Computed values

| compound | symmetry | functional | remark | total magnetic moment per atom [Bohr magnetons per atom] |
|---|---|---|---|---|
| BaW2O7 | P21/c | r2SCAN | - | 0.00 |
| Cs2MnH9 | P63/mmc | r2SCAN | - | 0.00 |
| NiTeO3 | Pnma | r2SCAN | - | 0.00 |
| ScCo2Pt | P4mm | r2SCAN | the magnetic order is undecided | 0.87 |
| Sr3MoTe5 | P63/mcm | r2SCAN | - | 0.00 |
| LiNi | P-6m2 | r2SCAN | - | 0.00 |
| Au5SbS4 | R3 | r2SCAN+rVV10 | - | 0.00 |
| LaLuMg2 | Fm-3m | r2SCAN | - | 0.00 |
| Mg5VO6 | P4/mmm | r2SCAN | - | 0.00 |
| GaTiIrO5 | Cc | r2SCAN+U | - | 0.00 |
| Zn3Be2O5 | C2 | r2SCAN | - | 0.00 |
| β-TlB3O5 | - | r2SCAN+rVV10 | - | 0.00 |
| WRe3C2 | P3m1 | r2SCAN | - | 0.00 |
| LiMnSi | P4/nmm | r2SCAN | the magnetic order is undecided | 0.00 |
| chalcopyrite AgInS2 | - | r2SCAN+rVV10 | - | 0.00 |
| AuGe2O3(BO3) | P31m | r2SCAN | - | 0.00 |